Calculated properties

Compound, Case, Functional, Remark, Stable charge state across the a-InGaZn4O7 band gap [e]
interstitial H near the interface of amorphous Al2O3 on amorphous InGaZn4O7, "1.5 Å into the amorphous Al2O3 from interface 2, bonded to 1 O at charge +1, bonded to 2 In at charge -1", r2SCAN, one site in one model; shallow levels aren't counted, 1
an O vacancy with added F near the interface of amorphous HfO2 on amorphous InGaZn4O7, 5.4 Å into the amorphous HfO2 from interface 1, HISS, one site in one model; shallow levels aren't counted, 1